With DD-r2SCAN, we obtain for O hopping between interstitial positions in 4H-SiC (path: the lowest for long-range travel within one plane, charge -2) (remark: unreliable, as a carrier is only weakly bound; not checked against measurements) a ΔP_min, lowest principal value of the transition-state elastic dipole tensor less the orientational average of the ground-state one (P > 0 for expansion) of -5.3 eV, a middle principal value of the elastic dipole difference between the transition state and the orientational average of the ground state, positive for expansion of -0.1 eV and a ΔP_max, largest principal elastic dipole of the transition state after subtracting the orientation-averaged ground-state dipole (positive for dilatation of the crystal) of 13.2 eV.
Calculations on polar orthorhombic (Pca21) HfO2 with Ce on 6.25% of the cation sites, with the dopants filling adjacent cation planes in turn, normal to the polar phase's c axis (stress-free, Hf30Ce2O64 cell, uniform polarization reversal with the polar and spacer layers swapping roles) with DFT-LDA (remark: not checked against measurements; another path to the same state is lower) yield an activation barrier for ferroelectric switching of 124.4 meV per formula unit.
Calculations on AlCl3 adsorbed on bare wurtzite-phase ZnO(10-10) (coverage 0.75 per nm², intact) with RPBE-D3//r2SCAN+rVV10 (remark: not checked against measurements) yield an adsorption energy using one-half the total energy of free Al2Cl6 as the zero of -2.83 eV.
Calculations on the reaction Si-H* + SiH3(NSi2H6) → Si-NSi2H6* + SiH4 on H-passivated Si(100)-2×1 with each dimer atom bonded to one H (1.18 nm² cell) with HSE06-D3(BJ)//r2SCAN+rVV10 (remark: r2SCAN+rVV10 missed its lab check on barriers; the saddle covers only part of the step) yield an activation barrier from the adsorbed state of 1.54 eV and a transition-state energy relative to the separated reactants of 0.90 eV.
Calculations on the reaction Al-O + HF → Al-F + H-O of one molecule with one Al-O bond in Al2O3 (amorphous) (mean over 3 typical bonds) with r2SCAN on r2SCAN+rVV10 geometries (remark: the same calculation in r2SCAN+rVV10 missed its lab check on reaction energies; a learned potential made the glass; the search is unsure in glasses with a metal; many such bonds gave no path; at some sites the attacked bond doesn't fully break) yield a Δ_rE relative to the infinitely separated molecule and glass, negative if exoergic of 0.02 eV.
Calculations on a free-standing 1.07 nm thick (0001) film of Ru (P63/mmc) (5 atomic layers, with 7.9 O atoms/nm² adsorbed in an ordered layer on the top face, 300 K, current along [1-100]) with PBEsol on rescaled r2SCAN geometries (remark: not checked against measurements) yield a ballistic conductance per unit width for a Fermi level shift of -0.2 eV of 18.8 G₀/nm, a ballistic conductance per unit width for a Fermi level shift of -0.1 eV of 18.6 G₀/nm, a ballistic conductance per unit width for a Fermi level shift of +0.1 eV of 19.7 G₀/nm and a ballistic conductance per unit width for a Fermi level shift of +0.2 eV of 20.3 G₀/nm.
With transition-state theory on rev-vdW-DF2//r2SCAN+rVV10, we obtain for HfCl4 adsorbed on a full inhibitor layer of pyrrole (bound by pyrrole + OH* → C4H4N* + H2O; 3.3 per nm²) on OH-terminated amorphous HfO2 (6.7 OH nm⁻²) (1.19 nm² cell) (remark: not checked against measurements; one patch of a glass that a learned potential made; with estimated vibrations) a molecular desorption activation energy from the local Arrhenius slope at 250 °C of 0.78 eV, a log10(k_des/s⁻¹) for molecular desorption at 150 °C of 8.8, a log10(k_des/s⁻¹) for molecular desorption at 250 °C of 10.6 and a log10(k_des/s⁻¹) for molecular desorption at 350 °C of 11.8.
Calculations on the gas-phase dissociative ionization e⁻ + SiH2Me → SiHMe + H⁺ + 2 e⁻ with CCSD(T)//ωB97X-D3(BJ) (remark: not checked against measurements) yield a thermochemical threshold at 0 K of 16.46 eV.
With r2SCAN+rVV10, we obtain for the reaction Ru(cymene)(chd) → Ru(chd)* + cymene* (Ru(cymene)(chd) = (1,3-cyclohexadiene)(p-cymene)ruthenium) on pristine C54-TiSi2(001) (1.57 nm² cell) (remark: other bonds change too; the saddle covers only part of the step; the saddle may be that of another motion; the slab has a lower form) a q_Bader of the reacting Ti atom at the transition state of 1.33 e, a q_Bader of the reacting Si atom at the transition state of -0.11 e and a q_Bader of the reacting Ru atom at the transition state of -0.23 e.
With r2SCAN ΔSCF, we obtain for an O atom (of a hydroxyl; neighbours Ga at 1.94 Å (which has 4 O), Zn at 2.07 Å (4 O), Zn at 2.44 Å (5 O); H at 0.990 Å; 0.99 Å from the defect) at interstitial H (charge -1; as a hydroxyl; nearest metals Ga at 2.4 Å, Ga at 2.5 Å, Zn at 2.5 Å, Zn at 3.2 Å and In at 3.4 Å) in underdense amorphous InGaZnO4 of density 4.75 g/cm³ (remark: a learned potential made the glass; metals trap two of the electrons, and in HSE06 such forms are almost never as stable as charge +1; includes a lasting rearrangement of the glass; without the cell's charged background, about 0.2 eV higher per unit of positive charge) a core-electron binding energy shift ΔCEBE of O 1s from the O mean in the defect-free film of 1.52 eV.
With rev-vdW-DF2, we obtain for the surface reaction Ir(CH2CHCH2)2* + H* ⟶ Ir(CH2CHCH2)* + CH3CHCH2* on the Ir(211) slab (remark: this method missed its lab check) an activation energy relative to the separately adsorbed reactants of 1.15 eV.
With r2SCAN+rVV10, we obtain for the etch step (*O)2SiF2 + NH3(g) → (*O)SiF2(NH2) + *OH (NH3 breaking the Si-O back bond) on α-quartz SiO2(0001) surface with 9.7 geminal OH groups per nm² (1.44 nm² cell) (remark: this method missed its lab check on barriers; a higher saddle may lie on the way) an activation energy from the adsorbed state of 1.67 eV, a transition-state energy relative to the separated reactants of 0.86 eV and an energy barrier for the reverse reaction of 0.37 eV.
Calculations on the surface reaction CCCHCHCC_ads → CHCHCC_ads + C2_ads over Mo(111) with harmonic transition-state theory on RPBE//rev-vdW-DF2 yield a base-10 logarithm of the forward reaction rate constant in s⁻¹ at 200 °C of -0.6, a base-10 logarithm of the forward reaction rate constant in s⁻¹ at 300 °C of 1.8, a base-10 logarithm of the forward reaction rate constant in s⁻¹ at 400 °C of 3.5 and a common logarithm of the rate constant of the back reaction in s⁻¹ per site, at 300 °C and unit coverages of 0.6.
Calculations on the Al-C pair (Al on Rh's site and interstitial C) in Rh (Fm-3m) (108-site supercell, 2.17 Å apart, sharing 4 host neighbours, C beside 5 Rh) with r2SCAN meta-GGA (remark: not checked against measurements) yield a pair binding energy (positive when binding is favorable) of -0.324 eV.
Calculations on MoCl5 adsorbed on a full inhibitor layer of trimethoxy(propyl)silane (bound by Si(nPr)(OMe)3 + H* → SiC5H13O2* + CH4O; 2.0 per nm²), less one molecule per cell, on OH-terminated amorphous TiO2 (4.1 OH nm⁻²) (1.46 nm² cell, gas at 10 Pa) with transition-state theory on rev-vdW-DF2//r2SCAN+rVV10 (remark: not checked against measurements; one patch of a glass that a learned potential made; with estimated vibrations) yield a log10 θ_eq of the intact molecule at 400 °C, neglecting reactions of -3.9.
Calculations on the surface reaction CoH(PF3)2_ads → CoH(PF3)_ads + PF3_ads over Co(0001) with harmonic transition-state theory on RPBE//rev-vdW-DF2 (remark: an earlier saddle may be higher; the saddle is mainly another motion than the bond's breaking) yield a base-10 logarithm of the forward reaction rate constant in s⁻¹ at 200 °C of 7.2, a base-10 logarithm of the forward reaction rate constant in s⁻¹ at 300 °C of 8.2 and a base-10 logarithm of the forward reaction rate constant in s⁻¹ at 400 °C of 9.0.
Calculations on a freestanding 1.17-nm-thick (010)-oriented thin film of NiSi (Pnma) (7 atomic layers, with 3.5 F atoms/nm² adsorbed in an ordered layer on the top face, 300 K, current along [001]) with PBEsol on rescaled r2SCAN geometries (remark: not checked against measurements) yield a ballistic conductance per unit width for a Fermi level shift of -0.2 eV of 5.72 G₀/nm, a ballistic conductance per unit width for a Fermi level shift of -0.1 eV of 6.15 G₀/nm, a ballistic conductance per unit width for a Fermi level shift of +0.1 eV of 6.34 G₀/nm and a ballistic conductance per unit width for a Fermi level shift of +0.2 eV of 5.55 G₀/nm.
Calculations on HfCp(NMe2)3 adsorbed on bare monoclinic ZrO2(-111) (coverage 0.75 per nm², intact) with r2SCAN+rVV10 (remark: not checked against measurements) yield an adsorption energy E_ads (negative = exothermic) of -2.69 eV.
Calculations on Co substituting for Si at the coincidence interface of B20 CoSi(001) with N-terminated TiN(111) (one antisite atom per 1.15 nm², matched at 6:15 surface cells, rotated by 0°, TiN strained by 1.5% and -2.4%) with GGA-PBEsol (remark: the same calculation in r2SCAN missed its lab check; an idealized interface, with no sites tried inside the TiN; the interface was relaxed in a higher electronic state) yield a Rice–Wang ΔW per antisite atom segregated to the TiN fracture surface (negative if embrittling) of 0.96 eV.
Calculations on Hf0.5Zr0.5O2 (polar orthorhombic Pca2₁) doped with Sc on 6.25% of the cation sublattice and charge-balanced by vacancies on 1.56% of O sites ((001) film at -1% biaxial strain, one quasi-random Hf15Zr15Sc2O63 cell, lowest unconstrained path found for polarization reversal in 32 formula units) with DFT-LDA (remark: not checked against measurements; the path passes a structure below both polar states) yield an activation barrier for ferroelectric switching of 32.1 meV per formula unit.
Calculations on wurtzite AlN with Fe on 16.7% of the cation sites (stress-free, one quasi-random Al40Fe8N48 cell) with r2SCAN meta-GGA (remark: the same calculation in r2SCAN+rVV10 missed its lab check; an electronic state is unsure) yield an electromechanical coupling coefficient k_t² of 5.2 %.
Calculations on the gas-phase dissociative electron attachment e⁻ + ZnH(tBu) → Zn(tBu)⁻ + H with CCSD(T)//ωB97X-D3(BJ) (remark: not checked against measurements) yield a thermochemical threshold at 0 K of 2.30 eV.
Calculations on a Cl atom (in ClMoO2; bonded to Mo) of the adsorbed product of the step N-H* + MoO2Cl2 → N-MoO2Cl* + HCl on AlN (10-10) face with all top aluminum sites singly occupied by NH2 and all top nitrogen sites singly occupied by hydrogen (coverage 1.08 per nm²) with r2SCAN ΔSCF on r2SCAN+rVV10 geometries (remark: not checked against measurements; the product may have lower forms) yield a Cl 2p3/2 binding energy shift relative to Cl bonded to Mo in gas-phase MoO2Cl2 of -3.96 eV, an initial-state Cl 2p3/2 chemical shift referenced to Mo-bonded Cl in the free MoO2Cl2 molecule of -2.79 eV and a final-state contribution to the Cl 2p3/2 core-level shift relative to Cl bonded to Mo in gas-phase MoO2Cl2 of -1.17 eV.
With ωB97M-V/SMD//B3LYP-D4, we obtain for the aqueous HF + SiF3(OS(O)2(OH)) reaction that gives SiF4 + H2SO4 (undissociated molecules at 1 mol/L in pure water, no explicit solvent) (remark: checked against only a few measurements; the continuum hydrates HF too weakly) a ΔG_rxn at 25 °C of -61.4 kJ/mol and an electronic reaction energy ΔE of -54.9 kJ/mol.